We ran r²SCAN on a wurtzite MnTe(11-20) slab (film thickness 4.4 Å) (remark: not the ground state) and found that its E_vac − E_CBM is 3.82 eV.

When Cd4HgS3Se2 (R3m, #160) is calculated with r²SCAN, the ΔHf is -0.65 eV per atom.